The initial uptake of MoCl5 after the inhibitor pyridine (100 Pa; a full layer wherever it stays) on bare Mo(110) vs. AlN(0001) with every outermost Al atom capped, NH2:NH3 = 3:1 (precursor partial pressure 10 Pa) was studied in transition-state theory on r²SCAN+rVV10 (no better than guessing on published processes) (remark: this method missed its lab check on sticking probabilities; first steps on ideal surfaces, not a film's selectivity; this approach missed its lab check on selectivity; uptake on AlN may be too low; uptake on Mo(110) may be too high), where its log10 of the uptake rate on Mo(110) over that on AlN (250 °C) equals 3.2 and its log10 of the uptake rate on Mo(110) over that on AlN (400 °C) equals 3.6.